{"compound": "wurtzite AlN alloyed with Y at 33.3% of the cation sites", "system": "film orientation (0001), biaxial strain +1%, one Al32Y16N48 SQS, switching path: uniform, via layered hexagonal", "method": "r2SCAN meta-GGA", "spontaneous polarization (half the charge switched along c) [μC/cm²]": 100.1}